Computed values

Ba4Li3AgP4 (space group Imm2)
functional: SCAN0
remark: doubtful: it includes the strain energy of another functional's geometry
excess enthalpy over a mechanical mixture of P63/mmc BaAgP and P63/mmc BaLiP: -0.923 meV/atom

Mg3Hf2ZrO9 (space group Cmmm)
functional: HSE06
crystal density: 5.402 g/cc
average nearest-neighbour interatomic distance: 2.041 Å
a: 5.684 Å
unit cell dimension b: 18.13 Å
lattice parameter c: 3.968 Å
⟨d⟩ from the Mg site to its 12 NNs: 2.836 Å

Ga3AlN3As (space group R3m)
functional: HSE06
calculated minimum direct band gap: 0.369 eV

MoW3O12 (space group Pm), biaxially strained by +0.8% in the (001) plane
functional: PBEsol
elastic strain energy: 1.673 meV/atom
mean in-plane stress σ_∥ (positive = tensile): 2.400 GPa

K2HgTe (space group Fm-3m)
functional: DSH
calculated bandgap: 2.65 eV

Y4In2O9 (space group Cm)
functional: WC
remark: doubtful: it includes the strain energy of another functional's geometry
excess enthalpy over a mechanical mixture of C2/m Y2O3 and C2/m In2O3: 30.55 meV/atom

AlGaSb2O8 (space group P2), biaxially strained by +0.5% in the (001) plane
functional: r2SCAN
static dielectric constant: 11.7

CrCo2 (space group Fmmm)
functional: HSE06
electronic density of states near the Fermi level (within about 0.4 eV): 0.655 states/eV per atom
Γ-point frequency of the computational cell's topmost phonon branch: 333.5 cm-1

Ni3AgN (space group Pm-3m), biaxially strained by +3% in the (001) plane, cell otherwise fixed
functional: r2SCAN+rVV10
electronic density of states near the Fermi level (within about 0.2 eV): 0.738 states/eV per atom
near-E_F spin polarization: -58.40 %
highest spin moment of any atom: 0.449 Bohr magnetons

Ga2Al2N3P (space group Cmm2), +1.5% biaxial strain in the (001) plane
functional: PET-MAD-S 1.6 (machine-learned potential)
volume: 13.1 Å³/atom

As3PS6 (space group P21)
functional: HISS+SOC
calculated bandgap: 3.29 eV

MgGeAs2 (magnesium germanium arsenide) (space group Pna21)
functional: rev-vdW-DF2
calculated bandgap: 0.76 eV

BaRh2GeAs (space group I4mm), biaxially strained by +3% in the (001) plane, cell otherwise fixed
functional: HSE06
remark: without LO-TO splitting
highest phonon wavenumber at q = 0 (without LO–TO splitting): 239 cm-1

antiperovskite La3AlC
functional: SevenNet-l3i5 (machine-learned potential)
volume: 28.2 Å³/atom

YSc2InN (space group P4/mmm)
functional: r2SCAN+D3(BJ)-ATM
electronic density of states near the Fermi level (within about 0.2 eV): 0.466 states/eV per atom

GaAl3N2P2 (space group P3m1), biaxially strained by +4.5% in the (0001) plane
functional: WC
volume: 16.3 Å³/atom

Sc2Se3 (scandium(III) selenide) (space group Pnma), biaxially strained by +3% in the (001) plane
functional: PBEsol
minimum optical phonon frequency ω_min at the Γ point (imaginary modes negative): 63.04 cm-1

Ca2HfZrSb4 (space group P2/m)
functional: PBEsol
remark: without LO-TO splitting
highest phonon wavenumber at q = 0 (without LO–TO splitting): 205 cm-1

InGaCdO4 (space group R3m), with the lattice vectors of InGaZnO4
functional: PBEsol
calculated minimum direct band gap: 1.049 eV

HgO2 (space group Pa-3)
functional: HSE06
remark: doubtful
calculated bandgap: 0.88 eV

Ag3GaP2O8 (space group C2/m)
functional: PBEsol
E_f: -1.52 eV atom⁻¹

Sn2ZrTiS4Se4 (space group C2/m)
functional: r2SCAN+D3(BJ)-ATM
E_f: -0.96 eV atom⁻¹

LiAuO2 (space group C2/m)
functional: r2SCAN
strong optical absorption onset E_onset at 10 μm⁻¹: 2.344 eV
R at 589 nm: 24.79 %
refractive index n (λ = 589 nm): 2.983
extinction coefficient k at 589 nm: 0.048
refractive index n (λ = 193 nm): 2.317
extinction coefficient k at 193 nm: 1.306

ZrNi2Cu (space group P4/mmm)
functional: PBEsol
electronic density of states near the Fermi level (within about 0.2 eV): 0.342 states/eV per atom
mean Fermi speed: 4.745 10⁵ m/s
Voigt–Reuss–Hill shear modulus: 64.85 GPa
isotropic Young's modulus in the Voigt–Reuss–Hill (VRH) scheme: 172.5 GPa
elastic stiffness coefficient c11: 220.1 GPa
elastic stiffness coefficient c12: 163.1 GPa